With r2SCAN, we obtain for the (100) surface of orthorhombic perovskite CaIrO<sub>3</sub> (slab: large) a hydrogen adsorption energy calculated with the r²SCAN functional of -1.28 eV, a CH<sub>3</sub> adsorption energy using the regularized-restored SCAN (r²SCAN) functional of -0.04 eV and an atomic hydrogen adsorption energy minus CH<sub>3</sub> adsorption energy from the r²SCAN meta-GGA of -1.24 eV.
With r2SCAN, we obtain for the (0001) surface of Fe2Co3Ga [P-3m1] a surface energy of 2.63 J m-2.
With r2SCAN, we obtain for CuBSeS [I2<sub>1</sub>2<sub>1</sub>2<sub>1</sub>] a bulk modulus B of 109 GPa.
With a calculation of Eu²⁺'s light (r2SCAN+U ΔSCF and a learned potential's force constants), we obtain for beta-Ca<sub>2</sub>SiO<sub>4</sub> a full width at half maximum of Eu2+ emission (300 K) of 437 meV.
With r2SCAN, we obtain for oxygen in an interstitial position in MnFe<sub>6</sub>Co [R-3m] (remark: with a doubt in its output) an interstitial oxygen binding energy of 1.64 eV.
With r2SCAN, we obtain for ordered Mg<sub>0.25</sub>Cd<sub>0.25</sub>Zn<sub>0.5</sub>S [I-42m] a bulk modulus B of 68 GPa.
Calculations on the (130) surface of AgSn<sub>2</sub>Sb<sub>3</sub> [Immm] with r2SCAN yield a WF of 4.42 eV.
Calculations on the (110) surface of cubic LaGaO<sub>3</sub> with r2SCAN (remark: the crystal distorts in a learned potential) yield an EA (semi-local DFT) of 2.82 eV and an E<sub>vac</sub> − E<sub>VBM</sub> (semilocal DFT) of 6.71 eV.